First-principles data

[r²SCANh] Ti11Zr3Sr16Sb2O48 [P1, no. 1]: formation enthalpy = -3.32 eV per atom
[HSE06] protoenstatite (MgSiO3): computed E_g^dir = 6.63 eV, ρ = 3.08 g/cc, E_hull (compound itself excluded from the hull) = 7 meV/atom; vs experiment: density 3.1 g/cm³ (protoenstatite, theoretical density); MgSiO3 (enstatite, Pbca): band gap 8.8 eV (300 K, normal-incidence specular reflectance)